DFT results

monoclinic HfO2 (space group P21/c), Ca on Hf's site next to a vacancy of O, on the O site with 3 Hf neighbours at a mean 2.08 Å, net spin 1 μB at charge +1 and 0 μB at charge 0 by HISS (remark: one charge is never the lowest (negative U); such values missed their lab check) → effective phonon energy at charge +1, +1/0 configuration coordinate 30 meV, Franck–Condon shift d$_{FC}$ in charge state 0, from the geometry of charge state +1 1.53 eV, dimensionless Huang–Rhys coupling constant S for the defect relaxing in charge state 0 from its charge +1 geometry 42, effective phonon energy at charge 0, +1/0 configuration coordinate 32 meV, emission FWHM at 0 K for electron capture in charge state +1 0.58 eV